Computed values

Within revTPSS, FeMn in No. 51 (remark: doubtful: it includes the strain energy of another functional's geometry) is found to have a formation enthalpy of 0.05 eV/atom.

Within PBEsol, CoCuAuAgSn₄ in No. 8 is found to have a formation enthalpy of -0.10 eV/atom.

MgHfN₂ in No. 156 was studied in PBEsol, where its formation enthalpy equals -1.51 eV/atom.

FeSnAl in No. 107 was studied in PBEsol, where its formation enthalpy equals -0.02 eV/atom.

Within PBEsol, Cd₂Y₄Au₄ZnAgIn₆ in No. 44 is found to have a formation enthalpy of -0.50 eV/atom.

Within r²SCAN, calcium peroxide in No. 139 is found to have a formation enthalpy of -2.08 eV/atom. Experimentally, it has a formation enthalpy of -157.5 kcal/mol.

Within MS-PBEl, FePbGe in P42/mcm (remark: doubtful: it includes the strain energy of another functional's geometry) is found to have a formation enthalpy of 0.22 eV/atom.

Within SevenNet-l3i5 (machine-learned potential), Hf₃TiC₂S₂ in No. 164 is found to have a formation enthalpy of -1.35 eV/atom.

Within r²SCAN, V₃Co₄Ge₂Si₂ in No. 71 is found to have a formation enthalpy of -0.29 eV/atom.

CaHfCl6 in R-3 was studied in PET-OMat-S (machine-learned potential), where its formation enthalpy equals -2.25 eV/atom.

In₃GaP₃As in No. 38 was studied in HSE06 (remark: doubtful: it includes the strain energy of another functional's geometry), where its formation enthalpy equals -0.34 eV/atom.

MgTiPt6 in P4/mmm was studied in r²SCAN, where its formation enthalpy equals -0.83 eV/atom.

pyrochlore Ca₂Ru₂O₇ was studied in PBEsol, where its formation enthalpy equals -1.85 eV/atom.

LaAg₃O₄ in No. 223 was studied in vdW-DF, where its formation enthalpy equals -1.28 eV/atom.

Within TPSS, V₂MoC₂ in No. 36 (remark: doubtful: it includes the strain energy of another functional's geometry) is found to have a formation enthalpy of -0.45 eV/atom.

ZrCu₂Sn in No. 194 was studied in SOGGA, where its formation enthalpy equals -0.36 eV/atom.